Relaxed structures from a DFT study of Ti on B's site at the perfect screw dislocation in BN (F-43m)

They can include metastable forms and reference structures, such as a clean host or a free molecule. Learned potentials proposed many of the starting structures, and made any amorphous part.

The defect in the dipole's cell (B287N288Ti, net moment 1 μB), relaxed in r2SCAN:
576
Lattice="13.5706 -12.5353 1.2763 13.1723 12.5353 -1.2763 0 0 10.2107" pbc="T T T"
N 7.884 5.996 -0.607
B 9.374 6.503 -0.483
N 9.374 8.053 -0.465
N 10.876 3.887 -0.351
B 18.256 6.564 -0.415
B 10.853 8.576 -0.35
N 15.308 3.931 -0.259
B 12.35 4.42 -0.307
B 16.774 4.472 -0.306
N 12.345 5.982 -0.334
N 16.777 6.032 -0.344
B 13.818 6.519 -0.308
N 13.814 8.082 -0.287
B 15.284 8.621 -0.279
N 10.851 10.131 -0.27
N 18.217 1.875 -0.191
B 15.314 2.365 -0.173
N 15.268 10.188 -0.206
B 12.308 10.675 -0.187
N 13.865 1.822 -0.144
N 12.471 -0.29 0.037
N 16.846 -0.244 0.046
B 9.506 0.196 0.013
B 25.094 0.223 -0.013
B 2.746 0.284 0.013
B 13.908 0.253 -0.007
B 18.261 0.311 -0.019
B 16.911 -1.816 0.204
N 8.152 -0.382 0.249
B 7.049 0.391 0.241
N 2.714 1.852 0.157
B 4.163 2.399 0.243
N 11.046 -2.397 0.256
N 4.163 3.954 0.335
N 9.573 -4.473 0.459
B 19.944 -3.901 0.511
N 19.936 -2.339 0.464
B 8.083 -1.854 0.485
N 7.131 1.867 0.502
B 22.016 2.343 0.474
N 22.002 3.91 0.526
B 5.639 4.478 0.455
B 7.131 6.536 0.601
B 6.57 -3.889 0.775
N 6.57 -2.329 0.818
B 21.449 -1.854 0.777
N 20.474 1.877 0.825
B 8.649 2.334 0.792
N 8.64 3.895 0.763
B 18.997 4.488 0.847
N 10.121 5.972 0.841
N 19.002 6.041 0.818
N 5.083 -4.412 0.873
B 10.127 4.412 0.865
B 11.601 6.498 0.917
N 11.599 8.055 0.939
N 21.516 -0.378 1.006
N 13.098 3.905 1.005
N 17.517 3.957 0.963
B 14.565 4.445 1.004
N 14.562 6.008 0.972
B 16.035 6.546 0.951
N 16.03 8.11 0.968
B 13.069 8.594 0.996
B 3.554 -1.806 1.079
B 20.407 0.396 1.052
N 11.657 1.798 1.085
N 16.058 1.849 1.135
B 13.113 2.339 1.089
B 17.501 2.396 1.061
N 13.06 10.158 1.069
B 14.516 10.703 1.109
N 25.855 -0.293 1.222
N 3.502 -0.234 1.244
B 22.875 0.196 1.239
N 10.289 -0.318 1.347
N 14.661 -0.265 1.313
N 19.059 -0.21 1.323
B 11.714 0.225 1.272
B 0.555 0.253 1.274
B 4.926 0.325 1.325
B 16.098 0.28 1.273
B 14.703 -1.833 1.44
N 11.875 -10.736 1.454
B 13.329 -10.195 1.457
N 13.306 -8.628 1.545
N 13.249 -2.374 1.474
B 10.297 -1.876 1.53
N 4.912 1.881 1.517
B 14.774 -8.089 1.553
N 14.766 -6.527 1.584
B 11.8 -6.031 1.631
B 16.238 -5.991 1.609
N 11.795 -4.473 1.605
N 16.23 -4.429 1.589
B 13.264 -3.937 1.551
B 17.706 -3.898 1.632
N 17.684 -2.33 1.556
B 19.155 -1.796 1.589
N 22.794 1.787 1.592
B 10.322 -8.115 1.689
N 10.318 -6.556 1.709
N 8.835 -2.413 1.706
B 6.369 2.413 1.703
N 19.212 -6.508 1.755
B 8.825 -3.942 1.78
N 6.39 3.947 1.779
N 20.701 -4.445 1.869
B 21.252 4.448 1.887
N 7.884 5.995 1.946
B 7.321 -5.98 1.966
N 7.323 -4.428 1.97
B 22.199 -3.951 2.044
B 7.885 4.441 1.95
N 22.208 -2.419 2.108
N 19.752 3.954 2.078
B 9.375 6.5 2.07
B 18.26 6.56 2.135
N 9.376 8.047 2.088
B 4.334 -3.893 2.206
B 5.787 -1.79 2.249
N 9.426 1.78 2.229
B 19.733 2.415 2.157
N 10.876 3.887 2.202
B 12.35 4.42 2.247
B 16.78 4.472 2.244
N 12.344 5.983 2.218
N 16.779 6.032 2.21
B 13.818 6.52 2.245
B 10.856 8.571 2.199
N 4.318 -2.323 2.28
B 23.674 -1.888 2.278
N 18.269 1.879 2.337
B 10.892 2.317 2.284
N 15.311 3.932 2.295
N 13.813 8.083 2.265
B 15.283 8.622 2.274
N 10.858 10.121 2.274
N 15.267 10.188 2.347
N 13.867 1.823 2.411
B 15.319 2.366 2.381
B 12.314 10.67 2.361
N 1.311 -0.264 2.512
N 23.672 -0.325 2.45
N 5.699 -0.203 2.528
B 25.104 0.219 2.531
B 13.91 0.254 2.547
B 18.29 0.322 2.522
N 12.471 -0.291 2.591
N 16.865 -0.237 2.595
B 9.505 0.196 2.567
B 2.75 0.284 2.563
N 14.087 -10.712 2.689
B 15.539 -10.167 2.73
B 12.5 -1.857 2.727
N 2.72 1.852 2.707
B 11.101 -10.216 2.803
N 15.522 -8.603 2.817
N 14.012 -4.451 2.838
B 15.481 -3.914 2.833
N 11.045 -2.399 2.809
N 15.461 -2.348 2.758
B 16.92 -1.809 2.756
N 8.152 -0.383 2.803
B 7.049 0.391 2.794
B 4.167 2.4 2.795
N 11.081 -8.646 2.896
B 12.557 -8.113 2.854
B 16.989 -8.064 2.875
N 12.547 -6.55 2.883
N 16.985 -6.506 2.907
B 14.02 -6.013 2.86
B 11.05 -3.954 2.894
N 4.164 3.954 2.887
B 9.571 -6.029 3.035
B 18.464 -5.98 2.984
N 9.573 -4.481 3.011
N 18.459 -4.42 2.966
N 19.944 -2.337 3.016
B 8.083 -1.855 3.038
B 22.036 2.331 2.981
B 5.64 4.478 3.007
B 19.947 -3.901 3.063
N 7.131 1.867 3.055
N 22.016 3.896 3.063
N 8.078 -6.531 3.169
B 7.131 6.535 3.154
B 6.572 -3.893 3.326
B 21.457 -1.863 3.329
B 8.648 2.334 3.344
N 8.64 3.895 3.316
N 5.084 -4.414 3.427
N 6.57 -2.33 3.372
N 20.506 1.867 3.361
B 10.127 4.412 3.418
B 19.01 4.477 3.396
N 10.12 5.971 3.395
N 19.01 6.03 3.367
N 17.53 3.954 3.512
N 14.561 6.009 3.524
B 11.6 6.499 3.471
B 16.035 6.546 3.502
N 11.598 8.056 3.494
N 16.03 8.11 3.521
B 13.068 8.595 3.55
B 3.553 -1.806 3.632
N 21.533 -0.389 3.552
B 20.428 0.387 3.604
N 11.656 1.798 3.637
B 13.112 2.339 3.64
B 17.533 2.397 3.604
N 13.097 3.906 3.557
B 14.566 4.445 3.555
N 13.058 10.158 3.623
N 16.077 1.851 3.682
B 14.514 10.703 3.663
N 25.869 -0.298 3.765
N 3.502 -0.234 3.798
B 11.713 0.225 3.824
B 22.899 0.169 3.759
B 0.565 0.251 3.821
B 16.111 0.284 3.822
N 10.288 -0.319 3.9
N 14.669 -0.263 3.864
N 19.075 -0.209 3.875
B 4.925 0.325 3.879
N 11.882 -10.739 3.991
B 13.34 -10.196 4
N 13.251 -2.373 4.026
B 14.707 -1.831 3.992
N 13.312 -8.629 4.094
B 14.778 -8.089 4.104
N 14.767 -6.526 4.136
N 16.232 -4.427 4.142
B 13.265 -3.937 4.104
N 17.69 -2.327 4.108
B 10.297 -1.878 4.082
B 19.162 -1.796 4.142
N 22.836 1.769 4.059
N 4.911 1.881 4.071
B 10.333 -8.121 4.233
B 11.802 -6.033 4.183
B 16.24 -5.989 4.162
N 11.796 -4.474 4.158
B 17.708 -3.897 4.184
N 10.322 -6.562 4.26
N 19.213 -6.507 4.308
B 8.827 -3.949 4.331
N 8.835 -2.417 4.258
B 6.368 2.413 4.256
N 6.389 3.947 4.332
N 20.702 -4.446 4.422
B 21.263 4.431 4.444
B 7.328 -5.999 4.513
N 7.328 -4.441 4.518
B 7.884 4.441 4.503
N 7.884 5.995 4.499
B 22.201 -3.957 4.597
N 19.766 3.945 4.636
B 9.374 6.5 4.624
N 9.375 8.048 4.644
N 22.214 -2.43 4.658
B 19.755 2.413 4.726
B 18.259 6.558 4.684
B 4.334 -3.894 4.757
N 4.317 -2.323 4.833
B 23.687 -1.905 4.818
B 5.787 -1.791 4.8
N 9.426 1.78 4.782
B 10.892 2.317 4.836
N 10.876 3.887 4.755
N 15.311 3.932 4.843
B 12.35 4.421 4.799
B 16.78 4.471 4.792
N 12.344 5.983 4.772
N 16.779 6.031 4.759
B 13.817 6.521 4.798
N 13.812 8.084 4.819
B 10.854 8.574 4.758
B 15.282 8.622 4.827
N 10.853 10.125 4.836
N 18.288 1.877 4.891
B 15.32 2.366 4.927
N 15.266 10.189 4.901
B 12.308 10.672 4.92
N 23.702 -0.367 4.967
N 13.867 1.823 4.958
N 1.308 -0.264 5.067
N 12.472 -0.291 5.142
N 5.698 -0.203 5.081
N 16.872 -0.235 5.147
B 9.505 0.196 5.119
B 25.128 0.206 5.068
B 2.748 0.284 5.119
B 13.911 0.254 5.097
B 18.303 0.321 5.075
N 14.104 -10.712 5.231
B 11.145 -10.223 5.321
B 15.547 -10.167 5.278
N 15.463 -2.347 5.31
B 12.5 -1.857 5.279
B 16.924 -1.808 5.308
B 7.049 0.39 5.347
N 2.717 1.852 5.262
B 4.164 2.4 5.349
N 11.096 -8.651 5.44
N 15.525 -8.602 5.369
B 12.565 -8.113 5.404
B 16.99 -8.063 5.428
N 12.55 -6.55 5.435
B 14.022 -6.013 5.413
N 14.013 -4.45 5.39
B 11.05 -3.956 5.446
B 15.482 -3.913 5.385
N 11.046 -2.4 5.361
N 8.151 -0.383 5.354
B 22.167 2.286 5.413
N 4.163 3.954 5.441
N 16.986 -6.505 5.46
B 18.465 -5.98 5.537
N 18.46 -4.42 5.518
B 9.575 -6.035 5.586
N 9.574 -4.485 5.563
B 19.947 -3.901 5.615
N 19.946 -2.338 5.569
B 8.083 -1.856 5.589
N 7.131 1.867 5.608
N 22.053 3.856 5.609
B 5.639 4.478 5.56
N 8.085 -6.545 5.72
B 7.13 6.536 5.707
B 6.572 -3.894 5.874
N 6.57 -2.331 5.921
B 21.463 -1.869 5.876
B 8.648 2.333 5.897
N 8.639 3.895 5.869
N 10.12 5.972 5.949
N 19.005 6.033 5.915
N 5.084 -4.416 5.976
N 20.53 1.846 5.954
B 10.127 4.412 5.971
B 18.998 4.482 5.951
B 11.6 6.499 6.024
N 11.598 8.057 6.048
N 21.554 -0.399 6.083
B 17.509 2.397 6.148
N 13.098 3.906 6.109
N 17.522 3.954 6.06
B 14.566 4.445 6.106
N 14.562 6.008 6.076
B 16.035 6.545 6.054
N 16.03 8.109 6.073
B 13.067 8.596 6.104
B 3.552 -1.806 6.184
B 22.958 0.122 6.245
B 20.443 0.369 6.172
N 11.657 1.798 6.189
N 16.063 1.85 6.224
B 13.113 2.339 6.191
N 13.056 10.159 6.178
B 14.512 10.704 6.217
N 25.859 -0.297 6.326
N 14.665 -0.264 6.413
N 3.5 -0.234 6.351
N 19.079 -0.213 6.439
B 11.714 0.225 6.375
B 0.555 0.252 6.381
B 4.924 0.325 6.432
B 16.104 0.282 6.37
N 23.033 1.629 6.369
N 11.94 -10.744 6.507
B 13.364 -10.198 6.539
B 14.705 -1.832 6.543
N 10.288 -0.319 6.451
N 13.317 -8.629 6.646
N 13.25 -2.374 6.578
B 10.297 -1.877 6.634
N 4.909 1.881 6.624
B 14.778 -8.088 6.657
N 14.768 -6.526 6.688
B 11.803 -6.034 6.736
B 16.24 -5.99 6.714
N 11.796 -4.475 6.71
N 16.231 -4.428 6.694
B 13.265 -3.937 6.656
B 17.708 -3.898 6.737
N 17.688 -2.329 6.661
B 19.162 -1.799 6.698
B 10.347 -8.128 6.785
N 10.324 -6.565 6.812
N 8.835 -2.416 6.809
B 6.367 2.413 6.81
N 19.213 -6.507 6.861
B 8.827 -3.946 6.88
N 6.389 3.947 6.885
N 20.701 -4.445 6.975
B 21.224 4.497 7.044
B 7.321 -5.986 7.057
N 7.325 -4.435 7.064
B 7.884 4.441 7.056
N 7.884 5.996 7.052
B 22.199 -3.952 7.153
N 22.206 -2.42 7.217
N 19.73 3.963 7.2
B 9.374 6.502 7.177
B 18.257 6.561 7.238
N 9.374 8.051 7.197
B 4.334 -3.894 7.308
N 9.426 1.78 7.335
B 19.655 2.426 7.325
N 10.876 3.887 7.307
B 16.776 4.471 7.347
N 12.345 5.983 7.324
N 16.778 6.031 7.312
B 10.852 8.576 7.311
N 4.317 -2.324 7.384
B 23.674 -1.887 7.393
B 5.787 -1.791 7.352
N 18.222 1.876 7.428
B 10.892 2.317 7.388
N 15.309 3.931 7.396
B 12.35 4.42 7.351
B 13.818 6.52 7.35
N 13.813 8.083 7.371
B 15.283 8.622 7.379
N 10.851 10.129 7.392
N 13.866 1.822 7.511
B 15.316 2.366 7.479
N 15.266 10.188 7.453
B 12.306 10.675 7.475
N 1.304 -0.264 7.622
N 23.672 -0.335 7.557
N 5.698 -0.203 7.633
B 25.097 0.214 7.645
B 13.909 0.253 7.649
B 18.273 0.31 7.624
N 12.471 -0.291 7.694
N 16.854 -0.242 7.695
B 9.505 0.196 7.671
B 2.745 0.284 7.672
N 14.09 -10.714 7.794
B 11.196 -10.253 7.833
B 15.538 -10.168 7.838
B 12.5 -1.856 7.831
N 2.714 1.852 7.817
Ti 21.92 2.214 7.769
N 15.522 -8.604 7.924
N 14.011 -4.452 7.943
B 15.479 -3.916 7.938
N 11.046 -2.398 7.913
N 15.458 -2.351 7.862
B 16.915 -1.815 7.859
N 8.152 -0.383 7.906
B 7.049 0.39 7.899
B 4.163 2.399 7.903
N 11.087 -8.662 7.995
B 12.559 -8.117 7.961
B 16.988 -8.064 7.981
N 12.549 -6.551 7.989
N 16.985 -6.507 8.013
B 14.021 -6.015 7.965
B 11.052 -3.952 7.998
N 4.162 3.954 7.994
B 9.577 -6.022 8.136
B 18.464 -5.98 8.089
N 9.574 -4.478 8.113
N 18.458 -4.421 8.071
N 19.937 -2.335 8.121
B 8.083 -1.855 8.141
B 5.639 4.478 8.113
B 19.946 -3.9 8.168
N 7.131 1.867 8.161
N 21.996 4.085 8.233
N 8.071 -6.509 8.259
B 7.13 6.537 8.259
B 6.571 -3.892 8.427
B 21.446 -1.844 8.422
B 8.648 2.333 8.45
N 8.64 3.895 8.421
N 5.084 -4.414 8.528
N 6.57 -2.331 8.473
B 10.127 4.412 8.523
B 18.985 4.492 8.519
N 10.12 5.972 8.5
N 19 6.042 8.474
N 21.497 -0.346 8.647
N 20.24 1.816 8.607
N 17.513 3.955 8.619
N 14.562 6.008 8.629
B 11.6 6.499 8.577
B 16.035 6.546 8.608
N 11.598 8.058 8.6
N 16.031 8.109 8.625
B 3.553 -1.806 8.737
N 11.657 1.798 8.742
B 13.113 2.339 8.745
B 17.495 2.395 8.717
N 13.098 3.905 8.662
B 14.565 4.444 8.66
B 13.068 8.596 8.656
N 13.057 10.159 8.73
B 20.333 0.365 8.774
N 16.056 1.848 8.784
B 14.513 10.703 8.769
N 25.853 -0.294 8.885
N 3.5 -0.234 8.903
B 11.714 0.225 8.928
B 22.872 0.2 8.915
B 0.55 0.253 8.936
B 16.098 0.279 8.926
N 10.288 -0.318 9.004
N 14.661 -0.265 8.967
N 19.018 -0.255 9.002
B 4.924 0.325 8.984
N 11.875 -10.748 9.098
B 13.328 -10.2 9.116
N 13.25 -2.373 9.131
B 14.702 -1.833 9.096
N 13.305 -8.631 9.204
B 14.773 -8.091 9.211
N 14.765 -6.529 9.242
N 16.227 -4.433 9.247
B 13.266 -3.934 9.209
N 17.674 -2.343 9.215
B 10.297 -1.876 9.187
N 4.91 1.881 9.176
B 11.806 -6.021 9.288
B 16.237 -5.993 9.267
N 11.8 -4.467 9.262
B 17.701 -3.904 9.29
B 19.137 -1.813 9.251
N 22.815 1.777 9.348
B 10.32 -8.08 9.367
N 10.336 -6.533 9.365
N 19.212 -6.507 9.414
B 8.827 -3.943 9.435
N 8.835 -2.414 9.362
B 6.368 2.413 9.362
N 6.389 3.947 9.438
N 20.7 -4.442 9.527
B 7.316 -5.977 9.629
N 7.324 -4.43 9.622
B 7.885 4.441 9.608
B 21.242 4.481 9.564
B 22.196 -3.945 9.701
N 19.73 3.966 9.748
N 22.201 -2.406 9.764
B 4.334 -3.893 9.862
N 4.318 -2.323 9.937
B 23.671 -1.883 9.942
B 5.787 -1.79 9.906
N 9.427 1.78 9.887
B 10.893 2.317 9.942
B 19.657 2.414 9.855
N 23.665 -0.328 10.121
N 1.305 -0.263 10.174
N 5.699 -0.203 10.185
N 14.082 -10.713 10.351
B 15.534 -10.168 10.39
N 15.456 -2.352 10.417
B 12.499 -1.856 10.385
B 11.088 -10.207 10.48
N 15.52 -8.604 10.477
B 12.555 -8.111 10.515
B 16.987 -8.065 10.534
N 12.548 -6.548 10.542
B 14.02 -6.014 10.519
N 14.011 -4.452 10.496
B 15.478 -3.916 10.491
N 11.078 -8.638 10.561
N 16.984 -6.507 10.566
B 18.463 -5.981 10.643
N 18.457 -4.422 10.624
B 11.051 -3.95 10.552
B 9.569 -6.015 10.698
N 8.064 -6.501 10.846
